formula & symmetry & theory & result \\
\hline
Ti2Au3Cd2 & I4/mmm & r2SCAN+rVV10 & spin polarization of the current (negative for minority spin) 0.0 %; rms group velocity of electrons at the Fermi energy 5.92 10⁵ m/s; lowest plasma frequency ω$_{p}$ along any direction 3.20 eV; resistivity scaling figure of merit ρ$_{0}$ × λ 15.0 10⁻¹⁶ Ω m²; ρ × λ (best axis) 12.6 10⁻¹⁶ Ω m²; resistivity scaling figure of merit ρ$_{0}$ × λ (worst axis) 24.1 10⁻¹⁶ Ω m² \\
ZrMo$_{2}$C & I4/mmm, no. 139 & r2SCAN meta-GGA & spin polarization of the current (negative for minority spin) 0.0 %; lowest plasma frequency ω$_{p}$ along any direction 3.98 eV; maximum plasma frequency over all directions 4.12 eV; resistivity scaling figure of merit ρ$_{0}$ × λ 19.8 10⁻¹⁶ Ω m²; ρ × λ (best axis) 19.8 10⁻¹⁶ Ω m²; resistivity scaling figure of merit ρ$_{0}$ × λ (worst axis) 19.8 10⁻¹⁶ Ω m² \\
La$_{2}$TeI$_{2}$ & P$\bar{3}$m1, no. 164 & r2SCAN+rVV10 & spin polarization of the current (negative for minority spin) 0.0 %; rms group velocity of electrons at the Fermi energy 4.43 10⁵ m/s; lowest plasma frequency ω$_{p}$ along any direction 0.38 eV; resistivity scaling figure of merit ρ$_{0}$ × λ 33.7 10⁻¹⁶ Ω m²; ρ × λ (best axis) 22.6 10⁻¹⁶ Ω m²; maximum plasma frequency over all directions 3.25 eV \\
Mn2BiSb & P-6m2 & r2SCAN meta-GGA & spin polarization of the current (negative for minority spin) 66 % \\